Computed values

1. hydroxylated α-Al2O3(0001), with 15.3 bridging OH per nm², N atom (in a molecule with no bond to the surface; bonded to H and 2 Si; donating an H bond to O) of intact adsorbed SiMe3(NHSiMe3), coverage 0.73 per nm²: r2SCAN+rVV10 N–H bond length 1.02 Å, N–Si bond length 1.74 Å, d(H···O) of the donated H-bond 2.26 Å, height h above the top non-H atom of the adsorbate-free slab 3.1 Å
2. β-Si3N4(0001) with 6.0 NH2 and 6.0 NH per nm², N atom (in C2H10N3Si; bonded to H, N and Si) of the adsorbed product of the step N-SiH(NMe2)2* + N2H4 → N-SiH(NMe2)(NHNH2)* + HNMe2 (earlier: SiH(NMe2)3 binds at N-H and loses NMe2 as HNMe2), coverage 0.67 per nm²: r2SCAN+rVV10 (remark: the product may have lower forms) N–H bond length 1.01 Å, bond distance R(N–N) 1.44 Å, N–Si bond length 1.73 Å, height h above the top non-H atom of the adsorbate-free slab 1.9 Å